Computed values

formula & space group & case & method & remark & surface energy σ [J/m²] \\
\hline
zinc-blende boron monophosphide(110) surface & - & 6.4 Å film & r²SCAN+D4 & - & 2.30 \\
magnesium dicarbide(001) surface & I4/mmm & 14.1 Å film & DFT (r2SCAN) & - & 1.09 \\
Mo3TlTe3 & P63/m & (0001) surface, 9.2 Å film & DFT (PBE) & - & 0.71 \\
BaPb3(0001) surface & R-3m & 14.2 Å film & DFT (r2SCAN) & doubtful: it includes the strain energy of another functional's geometry & 0.38 \\